{"compound": "Li6C3Cl2", "space_group": "P2_1/c", "method": "HSE06 hybrid DFT", "theoretical minimum direct band gap [eV]": 3.14, "density ρ [g cm⁻³]": 1.61, "formation energy with respect to competing phases [meV/atom]": 52}
{"compound": "Ac2Sn2O7", "space_group": "Fd-3m", "method": "r2SCAN meta-GGA", "volume per atom [Å³ per atom]": 14.8}
{"compound": "Ag3AsSe4", "space_group": "Pmn2_1", "method": "HSE06 hybrid DFT", "highest zone-centre vibrational wavenumber from HSE06, excluding the LO shift [cm^-1]": 291, "maximum IR mode intensity calculated with HSE06 [km/mol per formula unit]": 167, "ΣI_IR/V (all modes, HSE06) [km/mol per Å³]": 3.31, "HSE06 IR intensity ratio I_max/ΣI [%]": 24, "wavenumber of the most intense infrared band calculated with HSE06 [cm^-1]": 273}
{"compound": "Nb3C", "space_group": "Pmmn", "system": "(021) surface", "method": "r2SCAN meta-GGA", "specific surface energy [J m⁻²]": 2.54}